DFT results

| formula | space group | method | volume per atom [Å^3/atom] |
|---|---|---|---|
| orthorhombic WV2TiN2 | Imm2 | r2SCAN+SOC | 11 |